DFT results

DFT (PBEsol) predicts that the (10-10) ordered Cd0.5Mg0.5O surface [R-3m, rhombohedral] (3.6 Å film) has a surface energy of 1.44 J/m2.

PET-OMAD-S (machine-learned potential) gives the (11-20) niobium phosphide surface [P-6m2, hexagonal] (6.6 Å film) a surface energy of 2.40 J/m2.

SCAN gives the (100) ordered Mg0.5Zn0.5O surface [Pmn2_1, orthorhombic] (9.8 Å film) (remark: doubtful: it includes the strain energy of another functional's geometry) a surface energy of 1.38 J/m2.

DFT (PBEsol) gives the (010) BaPbSn2S4 surface [C2/m, monoclinic] (4.2 Å film) a surface energy of 0.24 J/m2.

PET-OMat-S (machine-learned potential) gives the (010) ordered Hf0.5Ti0.5Ge surface [Amm2, orthorhombic] (7.5 Å film) a surface energy of 1.48 J/m2.

DFT (PBEsol) gives the (010) ordered Sn0.5Si0.5O2 surface [P2_12_12, orthorhombic] (4.9 Å film) a surface energy of 0.84 J/m2.

DFT (PBEsol) gives the (001) monoclinic hafnium oxide surface [P2_1/c, monoclinic] (10.3 Å film) a surface energy of 1.73 J/m2.

DFT (PBEsol) gives the (10-11) rubidium carbonate surface [P6_3/mcm, hexagonal] (4.1 Å film) a surface energy of 0.10 J/m2.

PET-MAD-S 1.6 (machine-learned potential) predicts that the (100) niobium diarsenide surface [C2/m, monoclinic] (4.1 Å film) has a surface energy of 1.10 J/m2.

MACE-MPA-0 (machine-learned potential) gives the (11-20) ordered PbS0.5Se0.5 surface [R-3m, rhombohedral] (4.3 Å film) a surface energy of 0.16 J/m2.

DFT (r2SCAN) predicts that the (110) facet of stishovite (silica) [P4_2/mnm, tetragonal] (12.0 Å film) has a surface energy of 1.37 J/m2. As measured, SiO2 (phase not stated) has a mean surface energy of 0.287 J/m² (surface free energy in vacuo).

EAM (force field) predicts that the (001) B33 ZrNi surface [Cmcm, orthorhombic] (10.2 Å film) has a surface energy of 2.03 J/m2.